formula & case & method & remark & initial-state part of the Se 3d5/2 shift (relative to Se bonded to 2 Si in gaseous Se(SiMe3)2) [eV] \\
\hline
SiO$_{2}$(101) (α-cristobalite, single SiOH: 4.9 nm⁻²) & Se atom (in C5H14OSbSeSi; bonded to Si and Sb) of the adsorbed product of the step O-Sb(OEt)2* + Se(SiMe3)2 → O-Sb(OEt)(Se(SiMe3))* + SiMe3(OEt) (earlier: Sb(OEt)3 binds at O-H and loses OEt as EtOH), coverage 0.61 × 10¹⁴ cm⁻² & r2SCAN ΔSCF on r2SCAN+rVV10 geometries & not checked against measurements; the product may have lower forms & 0.83 \\